Hf-site Ga near the a-HfO2/a-InGa3Zn2O8 interface, a-HfO2 side, 1.5 Å from interface 2, site with 6 O nearest neighbors | r²SCAN (remark: one site in one model; involves a charge at which the stack's own anions bond to each other; the same calculation in HSE06 missed its lab check) | (+1/-1) charge transition level above the a-InGa3Zn2O8 VBM 0.36 eV
interstitial-type C defect near the boundary of non-crystalline Al2O3 on non-crystalline InGa3Zn2O8, 0.8 Å into the amorphous InGa3Zn2O8 from interface 2, bonded to 1 Ga + 2 O at charge +2, bonded to 1 Ga + 1 In + 1 O at charge 0 | TASK (remark: one site in one model; the glass itself may hold the carrier; includes a wider rearrangement of the stack; the same calculation in HSE06 missed its lab check) | (+2/0) charge transition level above the a-InGa3Zn2O8 VBM 2.63 eV